{"formula": "Si-terminated fluorite NiSi2(111) / about 10 Å of melt-quenched TaN / Si-terminated fluorite NiSi2(111) junction", "case": "lowest total energy among 3 small samples, order bottom to top, close-packed directions parallel, twinned leads", "xc": "GGA-PBEsol", "remark": "the same calculation in r2SCAN missed its lab check; a learned potential made the glass", "rigid work of separation at the weakest rigid cut [J m-2]": 2.78, "relaxed work of separation at the weakest rigid cut [J m-2]": 2.49, "rigid work of separation (between the lower NiSi2 and the TaN) [J/m²]": 3.62, "rigid work of separation (between the TaN and the upper NiSi2) [J/m²]": 3.34}
{"formula": "C", "sg": "P63/mmc", "case": "cleavage fracture on (10-10) planes, graphite-type, cut splitting one plane of atoms between the two sides", "xc": "optB88-vdW on rescaled r2SCAN+rVV10 geometries", "remark": "not checked against measurements; this cut was chosen for its relaxed work, and a flat one may break fewer bonds", "rigid decohesion energy (sum over both surfaces, no relaxation) [J m-2]": 12.15, "σ_max in rigid decohesion (estimated at the r2SCAN+rVV10 peak-traction opening) [GPa]": 104.4}
{"formula": "fcc Cu(111) / ≈10 Å melt-quenched a-W2N / fcc Cu(111)", "case": "lowest total energy among 3 small samples, order bottom to top, close-packed directions parallel, twinned leads", "xc": "r2SCAN meta-GGA", "remark": "this method missed its lab check; a learned potential made the glass", "rigid work of separation at the weakest rigid cut [J m-2]": 3.10, "relaxed work of separation at the weakest rigid cut [J m-2]": 3.00, "rigid W_sep between the lower Cu and the W2N [J m-2]": 3.26, "unrelaxed separation work between the W2N and the overlying Cu [J m-2]": 3.33}
{"formula": "fcc Ir(111) / ≈10 Å melt-quenched a-Ti2ON / fcc Ir(111)", "case": "lowest total energy of 3 small trial structures, bottom layer first, close-packed directions parallel, both leads aligned with one another", "xc": "RPBE", "remark": "the same calculation in r2SCAN missed its lab check; a learned potential made the glass", "rigid work of separation at the weakest rigid cut [J m-2]": 2.92, "relaxed work of separation at the weakest rigid cut [J m-2]": 1.20, "rigid W_sep between the lower Ir and the Ti2ON [J m-2]": 4.62, "unrelaxed separation work between the Ti2ON and the overlying Ir [J m-2]": 4.61}
{"formula": "body-centred cubic Mo(110) / melt-quenched MoO2 / body-centred cubic Mo(110) structure with a MoO2 thickness near 10 Å", "case": "mean over 3 small models, layers listed bottom up, close-packed rows aligned", "xc": "r2SCAN meta-GGA", "remark": "this method missed its lab check; a learned potential made the glass; the film has reacted with the leads", "rigid work of separation at the weakest rigid cut [J m-2]": 2.86, "relaxed work of separation at the weakest rigid cut [J m-2]": 1.29}
{"formula": "Ru(hcp)(0001) / a-W2N, about 10 Å, melt-quenched / Ru(hcp)(0001)", "case": "mean over 3 small models, layers listed bottom up, close-packed rows aligned", "xc": "r2SCAN meta-GGA", "remark": "this method missed its lab check; a learned potential made the glass; it has moments that may be an artifact", "rigid work of separation at the weakest rigid cut [J m-2]": 5.18, "relaxed work of separation at the weakest rigid cut [J m-2]": 3.51}
{"formula": "the hcp Ru(0001) / about 20 Å of melt-quenched TaN / hcp Ru(0001) junction", "case": "the lowest in energy of 3 small samples, listed from the bottom up, close-packed rows parallel", "xc": "RPBE", "remark": "the same calculation in r2SCAN missed its lab check; a learned potential made the glass", "rigid work of separation at the weakest rigid cut [J m-2]": 3.29, "relaxed work of separation at the weakest rigid cut [J m-2]": 1.24, "rigid W_sep between the lower Ru and the TaN [J m-2]": 3.94, "unrelaxed separation work between the TaN and the overlying Ru [J m-2]": 4.24}
{"formula": "TiO2", "sg": "P42/mnm", "case": "cleavage fracture on (110) planes, structure type: rutile, bulk interlayer distance at the cut: 0.71 Å, termination: O on each side", "xc": "PBEsol on rescaled r2SCAN geometries", "remark": "not checked against measurements", "rigid decohesion energy (sum over both surfaces, no relaxation) [J m-2]": 3.04, "peak cohesive stress in unrelaxed cleavage, approximated by the stress at r2SCAN's peak-stress opening [GPa]": 24.7}